NbRu₃O₈ (space group C2/m), under an applied pressure of 20 GPa by PET-MAD-S 1.6 (machine-learned potential) -> V/N 9.9 Å³/atom
Nb4Te5S3 (space group Cm) by rVV10 -> formation energy from the elements -0.67 eV/atom
MgHf₃N (space group Pm3̄m) by DFT-LDA -> computed band gap 0.00 eV
CoNiCl₆ (space group R3̄m) by BEEF-vdW (remark: doubtful: it includes the strain energy of another functional's geometry) -> formation energy from the elements -0.61 eV/atom
Al₆MoO₁₂ (space group R3̄) by MACE-MPA-0+D3(BJ) (machine-learned potential) -> c44 132.8 GPa, ν_H 0.293, polycrystalline P-wave velocity 9.198 km s⁻¹, polycrystalline transverse sound velocity 4.976 km s⁻¹, elastic-constant Debye temperature T_D 790.6 K
Fe₇Ge (space group I4/mmm) by PET-OMat-S (machine-learned potential) -> V/N 12.0 Å³/atom
YAl₃O₆ (space group R3̄) by RPA@r2SCAN -> formation energy from the elements -3.33 eV/atom
RbNiO₆I (space group P312), under an applied pressure of 4.5 GPa by DFT-LDA -> computed band gap 1.22 eV
C16H4Cl4N4 (space group P-1) by DFT-LDA -> computed E_g^dir 1.633 eV
CuNbO₃ (space group C2/m), under uniaxial strain of +1.5% in the [001] direction, other dimensions fixed by DFT (r2SCAN) (remark: doubtful) -> CBM effective mass 1.80 m_e
Au2CO3 (space group P21/m) by DFT (r2SCAN) -> lowest zone-center optical phonon frequency (negative if imaginary) 28.86 cm^-1
MnPt₃O₈ (space group R3̄m) by hybrid DFT (HSE06) -> strong optical absorption onset E_onset at 10 μm⁻¹ 3.891 eV, R(589 nm) 21.01 %, real refractive index (589 nm) 2.693, imaginary part of the refractive index at 589 nm 0.000, real refractive index (193 nm) 2.815, imaginary part of the refractive index at 193 nm 2.050